First-principles data

[MACE-MPA-0 (machine-learned potential)] Al4CuRu (No. 166): elastic stiffness constant C44 = 34.00 GPa, ν (Hill average) = 0.328, aggregate compressional wave velocity V_P = 5.826 km s⁻¹, transverse elastic wave velocity in the polycrystal = 2.950 km s⁻¹, Θ_D (elastic) = 385.2 K
[SevenNet-0 (machine-learned potential)] ZnMg3Ca (No. 107) (remark: doubtful: the cell is unstable against strain in DFT): elastic stiffness constant C44 = 16.91 GPa, ν (Hill average) = 0.396
[PET-OMat-S (machine-learned potential)] InSc2Lu2N5 (No. 160): elastic stiffness constant C44 = 100.7 GPa, ν (Hill average) = 0.240, aggregate compressional wave velocity V_P = 6.391 km s⁻¹, transverse elastic wave velocity in the polycrystal = 3.738 km s⁻¹, Θ_D (elastic) = 530.6 K
[PET-OMAD-S (machine-learned potential)] GaInS2 (No. 140): elastic stiffness constant C44 = 23.04 GPa, ν (Hill average) = 0.221, aggregate compressional wave velocity V_P = 3.883 km s⁻¹, transverse elastic wave velocity in the polycrystal = 2.323 km s⁻¹, Θ_D (elastic) = 272.5 K
[PET-OMAD-S (machine-learned potential)] GaAgGeS4 (No. 82): elastic stiffness constant C44 = 28.96 GPa, ν (Hill average) = 0.280, aggregate compressional wave velocity V_P = 4.011 km s⁻¹, transverse elastic wave velocity in the polycrystal = 2.218 km s⁻¹, Θ_D (elastic) = 262.9 K
[PET-OMat-S (machine-learned potential)] ZnBeGe2N4 (No. 82): elastic stiffness constant C44 = 154.4 GPa, ν (Hill average) = 0.229, aggregate compressional wave velocity V_P = 7.736 km s⁻¹, transverse elastic wave velocity in the polycrystal = 4.587 km s⁻¹, Θ_D (elastic) = 690.1 K
[MACE-MPA-0 (machine-learned potential)] B3GaP4 (No. 156): elastic stiffness constant C44 = 59.82 GPa, ν (Hill average) = 0.276, calculated Vickers hardness (empirical relation) = 10.04 GPa, aggregate compressional wave velocity V_P = 7.843 km s⁻¹, transverse elastic wave velocity in the polycrystal = 4.364 km s⁻¹, Θ_D (elastic) = 608.5 K
[PET-MAD-S 1.6+D3(BJ) (machine-learned potential)] Sc2H2IBr3 (No. 156): elastic stiffness constant C44 = 9.08 GPa, ν (Hill average) = 0.237
[DFT (PBEsol)] Zr2Ru3Sn (P-3m1): elastic stiffness constant C44 = 104.8 GPa, ν (Hill average) = 0.290, aggregate compressional wave velocity V_P = 5.824 km s⁻¹, transverse elastic wave velocity in the polycrystal = 3.167 km s⁻¹, Θ_D (elastic) = 412.8 K
[DFT (PBEsol)] PbFe2Ti (No. 225): elastic stiffness constant C44 = 94.06 GPa, ν (Hill average) = 0.294, aggregate compressional wave velocity V_P = 5.331 km s⁻¹, transverse elastic wave velocity in the polycrystal = 2.879 km s⁻¹, Θ_D (elastic) = 398.2 K
[SevenNet-0+D3(BJ) (machine-learned potential)] Sc2InAl2N5 (R3m): elastic stiffness constant C44 = 118.6 GPa, ν (Hill average) = 0.297, aggregate compressional wave velocity V_P = 8.275 km s⁻¹, transverse elastic wave velocity in the polycrystal = 4.444 km s⁻¹, Θ_D (elastic) = 679.1 K
[Stillinger-Weber (force field)] Zn2HgCdTe4 (No. 111): elastic stiffness constant C44 = 19.74 GPa, ν (Hill average) = 0.329, aggregate compressional wave velocity V_P = 3.352 km s⁻¹, transverse elastic wave velocity in the polycrystal = 1.692 km s⁻¹, Θ_D (elastic) = 179.8 K